Simulation summary

DFT (LDA) gives In4Se3S (#221) (uniaxially strained by +3% along [111], zero transverse strain) (remark: doubtful) a total energy per atom referenced to zero strain of 4.993 meV atom⁻¹.

vdW-DF-C09 predicts that the yttrium scandium nitride Y2Sc3N5 (#166) (-4.5% (0001) biaxial strain) has a total energy per atom referenced to zero strain of 73.17 meV atom⁻¹ and a ⟨σ∥⟩ (tension positive) of -22.39 GPa.

GFN1-xTB (tight binding) predicts that Ga7AlP3As5 (Cm) (+1.5% uniaxial strain along [001]) has a total energy per atom referenced to zero strain of 1.400 meV atom⁻¹ and a longitudinal stress in uniaxial tension (+) or compression (−) of 1.296 GPa.

DFT (PBEsol) predicts that double perovskite BYNO (uniaxial strain ∥ [111]: -1.5%) has a total energy per atom referenced to zero strain of 1.903 meV atom⁻¹ and a longitudinal stress in uniaxial tension (+) or compression (−) of -2.689 GPa.